SnTiSrBaO6 in P4/nmm / DFT (PBE) (remark: doubtful: the cells may differ in a second way, such as a distortion that only some of them made, so their differences needn't come from the stated change) / density: 6.010 g/cm³ / mean distance to the nearest neighbour: 2.160 Å / lattice constant a: 5.754 Å / lattice constant c: 8.138 Å
cubic SrTiO3 in Pm-3m, started as Pm-3m / GW (G0W0@PBE) / calculated smallest direct gap: 3.736 eV [experimental value: smallest direct gap 3.74 eV (photoelectrolysis quantum efficiency)]
GeSnO3 in Amm2 / DFT (r2SCAN) / volume: 13.3 Å³ per atom
Sn3Ge7 in R3m / GFN1-xTB (tight binding) / elastic constant C44: 23.38 GPa / Poisson's ratio (Hill average): 0.335 / Vickers hardness (empirical estimate): 3.640 GPa / longitudinal speed of sound in a polycrystal: 4.240 km/s / transverse speed of sound in a polycrystal: 2.114 km/s / elastic Debye temperature: 236.5 K